We ran DFT-PBEsol on Sm2ZnAl (P4/mmm) and found that its density of electronic states g(E) within roughly 0.2 eV on either side of the Fermi level is 4.026 states/eV per atom, its average vF is 0.716 10⁵ m/s, its electron spin polarization in an energy window around EF is 85.12 %, its arithmetic mean of the Voigt and Reuss shear moduli is 26.57 GPa, its VRH Young's modulus is 66.44 GPa and its elastic stiffness constant C11 is 59.56 GPa.
When SrAg2GaZn (Imm2, orthorhombic) is calculated with rev-vdW-DF2, the density of electronic states g(E) within roughly 0.2 eV on either side of the Fermi level is 0.481 states/eV per atom.
When MgLaZn (P-62m, hexagonal) is calculated with DFT-PBEsol, the density of electronic states g(E) within roughly 0.2 eV on either side of the Fermi level is 0.914 states/eV per atom.
We ran DFT-PBEsol on Ca2AgGa (Fm-3m, cubic) and found that its density of electronic states g(E) within roughly 0.2 eV on either side of the Fermi level is 0.643 states/eV per atom, its average vF is 6.315 10⁵ m/s, its arithmetic mean of the Voigt and Reuss shear moduli is 22.57 GPa, its VRH Young's modulus is 57.65 GPa, its elastic stiffness constant C11 is 58.18 GPa and its elastic stiffness constant C12 is 35.56 GPa.
When SbRh3 (Pm-3m, cubic) ((001) plane strained biaxially by +2.4%) is calculated with DFT (LDA), the density of electronic states g(E) within roughly 0.2 eV on either side of the Fermi level is 0.630 states/eV per atom, the average vF is 3.232 10⁵ m/s, the energy relative to the unstrained structure is 17.21 meV/atom and the average of the two in-plane principal stresses (tension taken as positive) is 7.296 GPa.
We ran DFT-HSE06 on Y6AlGaN2 (Fm-3m) (+6.75% shear strain between [110] and [001]) and found that its density of electronic states g(E) within roughly 0.2 eV on either side of the Fermi level is 0.343 states/eV per atom, its energy relative to the unstrained structure is 21.46 meV/atom and its shearing stress is 4.742 GPa.
We ran DFT-HSE06 on CaMgGe (P6_3/mmc, hexagonal) and found that its density of electronic states g(E) within roughly 0.2 eV on either side of the Fermi level is 0.081 states/eV per atom, its arithmetic mean of the Voigt and Reuss shear moduli is 35.60 GPa, its VRH Young's modulus is 83.90 GPa, its elastic stiffness constant C11 is 116.1 GPa, its elastic stiffness constant C12 is 37.09 GPa and its elastic stiffness constant C13 is 23.10 GPa.
When LaCuAlSi2 (I-4m2, tetragonal) is calculated with DFT-r2SCAN, the density of electronic states g(E) within roughly 0.2 eV on either side of the Fermi level is 0.398 states/eV per atom, the direction-averaged Drude plasma frequency is 4.791 eV, the ab-plane unscreened plasma frequency is 3.761 eV, the intraband plasma frequency ωp (E ∥ c) is 6.370 eV, the product of resistivity and electron mean free path, averaged over directions is 14.41 10⁻¹⁶ Ω m² and the in-plane ρλ product is 22.73 10⁻¹⁶ Ω m².